Calculated properties

Calculations on a pair made of tantalum incorporated on the hafnium sublattice and interstitial hydrogen in hafnium zirconium oxide (HfZrO4) (Pc) (polar orthorhombic phase, Hf and Zr in alternate (001) planes, charge -1, spin 1/2, about C1 symmetry, nucleus: O with 1 Ta at 2.12 Å, 2 Zr at 2.19 to 2.23 Å and 1 Hf at 2.26 Å, 2.12 Å from the atom with the most spin) with HSE06 yield an isotropic ¹⁷O hyperfine coupling a of 0.71 MHz, an axial ¹⁷O hyperfine coupling b (A∥ = a + 2b) of -4.49 MHz, a quadrupole coupling eQVzz/h of ¹⁷O of 1.76 MHz, a field-gradient asymmetry η of 0.22, a net spin on the atom (in its Voronoi cell) of 0.038 electrons and a net p spin on the atom (in its PAW sphere) of 0.010 electrons. Calculations on a pair made of indium incorporated on the hafnium sublattice and interstitial hydrogen in monoclinic HfO2 (P21/c) (charge +1, spin 1/2, about C1 symmetry, nucleus: O with 3 Hf at 2.17 to 2.27 Å and 1 In at 2.19 Å, 2.61 Å from the atom with the most spin) with DD-PBE0 on HSE06 geometries yield an isotropic ¹⁷O hyperfine coupling a of -1.70 MHz, an axial ¹⁷O hyperfine coupling b (A∥ = a + 2b) of -4.28 MHz, a quadrupole coupling eQVzz/h of ¹⁷O of -1.36 MHz and a net spin on the atom (in its Voronoi cell) of 0.023 electrons. Calculations on a pair made of sulfur incorporated on the oxygen sublattice and zirconium incorporated on the silicon sublattice in alpha-quartz SiO2 (P3221) (charge -1, spin 1/2, about C1 symmetry, nucleus: O with 2 Si at 1.60 to 1.63 Å, 3.64 Å from the atom with the most spin) with PBEsol on HSE06 geometries yield an isotropic ¹⁷O hyperfine coupling a of -41.4 MHz, an axial ¹⁷O hyperfine coupling b (A∥ = a + 2b) of -1.21 MHz, a quadrupole coupling eQVzz/h of ¹⁷O of -4.91 MHz and a net spin on the atom (in its Voronoi cell) of 0.043 electrons. Calculations on a pair made of fluorine incorporated on the oxygen sublattice and magnesium incorporated on the aluminum sublattice in θ-Al2O3 (charge +1, spin 1/2, on the O site with 3 Al at a mean 1.83 Å and the Al site with 6 O at a mean 1.93 Å, about C1 symmetry, nucleus: O with 3 Al at 1.76 to 1.89 Å, 2.95 Å from the atom with the most spin) with HSE06 (remark: HSE06, which gave the structure, may spread the hole too far) yield an isotropic ¹⁷O hyperfine coupling a of -6.09 MHz, an axial ¹⁷O hyperfine coupling b (A∥ = a + 2b) of -6.64 MHz, a quadrupole coupling eQVzz/h of ¹⁷O of 2.42 MHz, a field-gradient asymmetry η of 0.26, a net spin on the atom (in its Voronoi cell) of 0.036 electrons and a net s spin on the atom (in its PAW sphere) of 0.001 electrons.